| formula | space group | case | functional | E_ads^RPA(CH3) [eV] |
|---|---|---|---|---|
| Ba3Co10O17 | R-3m, rhombohedral | (0001) surface plane, sites: 1 | RPA, on RPBE's structures | 0.71 |
| CaYNi | Cmcm | (010) surface, sites: 1 | RPA, on RPBE's structures | 0.38 |